VMnCd (space group I4mm); SCAN+rVV10; electronic density of states near the Fermi level (within about 0.2 eV): 0.489 states/eV per atom; average vF: 1.944 10⁵ m/s
MgNbI4 (space group No. 166); PBEsol+SOC; electronic density of states near the Fermi level (within about 0.2 eV): 0.471 states/eV per atom
MgCd2S3 (space group No. 156); DFT-PBEsol; volume per atom: 24.0 Å3/atom
Rb2MoCl4Br2 (space group I4/mmm), on the lattice of Cs2MoCl4Br2; DFT-HSE06; computed E_gap: 1.46 eV